Computed values

Within GGA-PBEsol, monoclinic GeSn4SiN8 (space group Pm) is found to have an energy of mixing from GeSi5N8 and GeSn5N8 in the Pm structure of 36.73 meV/atom.